{"formula": "GeHfY", "sg": "#129", "case": "substitutional scandium impurity at the hafnium site, 1/8 substitution", "xc": "DFT (PBEsol)", "density of electronic states g(E) within roughly 0.4 eV on either side of the Fermi level [states/eV per atom]": 0.828}
{"formula": "CuN₂P", "sg": "#122", "case": "substitutional nickel impurity at the copper site, 1/16 substitution", "xc": "HSE06 hybrid DFT", "unit cell dimension a [angstrom]": 4.487, "c lattice constant [angstrom]": 7.627, "mean distance between the dopant and its 4 nearest neighbours [angstrom]": 2.098, "per-atom volume change ΔV/V_0 [%]": -0.055}
{"formula": "Hf4TiZn5", "sg": "P4/mmm", "case": "(101) surface, 9.5 Å film", "xc": "r2SCAN meta-GGA", "computed band gap [eV]": 0.00}
{"formula": "BCsF₄", "sg": "#62", "case": "substitutional rubidium impurity at the cesium site, 1/4 substitution", "xc": "r2SCAN meta-GGA", "unit cell dimension a [angstrom]": 9.579, "b-axis lattice constant [angstrom]": 5.668, "c lattice constant [angstrom]": 7.579, "mean distance between the dopant and its 17 nearest neighbours [angstrom]": 3.289, "per-atom volume change ΔV/V_0 [%]": -3.468}
{"formula": "CrCu7", "sg": "Fm-3m", "xc": "r²SCAN+rVV10", "density of electronic states g(E) within roughly 0.4 eV on either side of the Fermi level [states/eV per atom]": 0.324, "spin polarization around the Fermi energy [%]": -8.72, "maximum spin magnetic moment on a single atom [μB]": 3.534}
{"formula": "GaLa₂N₃", "sg": "#15", "case": "(001) face, 5.9-Å-thick slab", "xc": "r2SCAN meta-GGA", "electron affinity (EA) [eV]": 2.10}
{"formula": "Pd₃W", "sg": "#59", "xc": "r2SCAN meta-GGA", "volume [A^3/atom]": 14.8}
{"formula": "Al₄As₃In₂Sb₃", "sg": "#1", "case": "substitutional sulfur impurity at the arsenic site (next to 3 Al and 1 In), 1/6 substitution", "xc": "DFT (PBEsol)", "ΔE_sub [eV]": 0.10}